Simulation summary

Formula  System  Theory  Remark  ⁷¹Ga C_Q [MHz]
Ga2O3 (amorphous)  Ga atom (bonded to 6 O at 1.93 to 2.22 Å), quenched sample no. 3, free of defects  LAK on r²SCAN geometries  such values missed their lab check; a learned potential made the glass  -16.3
non-crystalline Ga-Zn oxide of metal composition Ga:Zn = 1:2  Ga atom (bonded to 4 O; 3.85 Å from the defect) at an O vacancy (charge 0; the missing O was bonded to 1 Ga and 2 Zn; nearest metals Zn at 1.4 Å, Ga at 1.5 Å, Zn at 2.2 Å, Ga at 3.2 Å and Ga at 3.5 Å)  HSE06 on r²SCAN geometries  such values missed their lab check; a learned potential made the glass  22.1